According to PBEsol, Hf3ZrMoWN6 (R3) (-1.2% biaxial strain in the (0001) plane) has a volume per atom of 10.9 Å³/atom.